- Ba₂Cs₂STe₂ (C2/m, monoclinic): CAM-B3LYP computed min. direct gap 5.405 eV
- Ga₆PAs₂Sb₃ (P1, triclinic): PET-MAD-S 1.6 (machine-learned potential) V/N 25 Å3/atom